{"formula": "lutetium dicarbide", "sg": "C2/m", "xc": "PBEsol", "N(E) within ~0.2 eV of EF [states/eV per atom]": 0.107, "Hill shear modulus [GPa]": 64.60, "aggregate Young's modulus Y (VRH) [GPa]": 165.9, "Poisson's ratio (Voigt–Reuss–Hill average)": 0.284, "longitudinal sound velocity vl (polycrystalline) [km s⁻¹]": 4.820, "vt (polycrystal) [km s⁻¹]": 2.646}
{"formula": "Pt₂Zn", "sg": "Fd3̄m", "xc": "r²SCAN+SOC", "heat of formation [eV atom⁻¹]": 0.00}